Computed values

* tetragonal hafnia, point defect Er_Hf: r²SCAN (remark: this charge state isn't settled) shortest Er–O bond length, q = +1 2.16 Å, Er dopant offset from the lattice site at q = +1 0.08 Å